crystal  symmetry  theory  result
SnHgSe2  R-3m  PBE  volume 26 Å³ per atom
AgCd2FeTe4  Cm  r2SCAN  density of states within about 0.2 eV of the Fermi level 0.343 states/eV per atom; spin polarisation near the Fermi level -7.27 %; largest spin moment on one atom 3.544 μB